First-principles data

[ωB97M-V/SMD//B3LYP-D4 with no outer waters and a literature proton hydration energy] reaction [Hf(OH)₃(H₂O)₄]⁺ ⇌ [Hf(OH)₄(H₂O)₂] + H₂O + H⁺ in aqueous solution (remark: this method missed its lab check; the method's mean absolute error on like measurements is 4.1 log units): pKa at 25 °C = -0.1, standard Gibbs energy of reaction at 25 °C = -0.8 kJ/mol